Calculated properties

Calculations on Ta incorporated on the Hf sublattice paired with Zr incorporated on the Hf sublattice (TaHf–ZrHf) in o-hafnium oxide [Pca21] (charge -1, spin 1, about C1 symmetry, nucleus: O with 2 Hf at 2.03 to 2.10 Å and 1 Zr at 2.16 Å, 3.56 Å from the atom with the most spin) with DD-PBE0 on HSE06 geometries (remark: the electron may be partly the host's own) yield an isotropic ¹⁷O HFCC of -5.68 MHz, a ¹⁷O anisotropic hfi parameter (A∥ − a)/2 of -1.27 MHz, a quadrupolar coupling constant χ of oxygen-17 of 1.62 MHz and a net spin within the atom's Voronoi cell of 0.030 electrons.
Calculations on C on O's site next to Zn on Al's site in α-Al2O3 [R-3c] (charge -1, spin 1, about C1 symmetry, nucleus: O with 3 Al at 1.81 to 1.97 Å and 1 Zn at 2.16 Å, 2.64 Å from the atom with the most spin) with r2SCAN on HSE06 geometries (remark: in a test radical the isotropic part was over 25% off the all-electron value) yield an isotropic ¹⁷O HFCC of -22.4 MHz and a ¹⁷O anisotropic hfi parameter (A∥ − a)/2 of -6.27 MHz.